We ran r2SCAN on Nb at the Zr position (NbZr) in monoclinic zirconium oxide in P2_1/c, #14 (defect charge of +1) (remark: such values missed their lab check, which had only other elements) and found that its initial-state Zr 3d binding-energy shift from the perfect crystal (one atom 3.3 Å from the defect's centre) is 0.23 eV, its initial-state Zr 3d binding-energy shift from the perfect crystal (mean over 2 atoms 3.4 Å from the defect's centre) is 0.22 eV, its initial-state Zr 3d binding-energy shift from the perfect crystal (mean over 3 atoms 3.5 Å from the defect's centre) is 0.15 eV, its initial-state Zr 3d binding-energy shift from the perfect crystal (one atom 3.6 Å from the defect's centre) is 0.17 eV and its initial-state Zr 3d binding-energy shift from the perfect crystal (mean over 2 atoms 3.9 Å from the defect's centre) is 0.27 eV.
When Au at the Hf position (AuHf) in ordered Hf0.5Zr0.5O2 in Pc, #7 (ferroelectric orthorhombic phase with alternating (001) planes of Hf and Zr, q = -3) is calculated with r2SCAN (remark: such values missed their lab check, which had only other elements), the initial-state Zr 3d binding-energy shift from the perfect crystal (one atom 3.3 Å from the defect's centre) is -0.46 eV, the initial-state Zr 3d binding-energy shift from the perfect crystal (one atom 3.4 Å from the defect's centre) is -0.57 eV, the initial-state Hf 4f binding-energy shift from the perfect crystal (one atom 3.4 Å from the defect's centre) is -0.07 eV, the initial-state Hf 4f binding-energy shift from the perfect crystal (one atom 3.5 Å from the defect's centre) is -0.56 eV, the initial-state Zr 3d binding-energy shift from the perfect crystal (one atom 3.6 Å from the defect's centre) is -0.50 eV and the initial-state Zr 3d binding-energy shift from the perfect crystal (one atom 3.7 Å from the defect's centre) is -0.71 eV.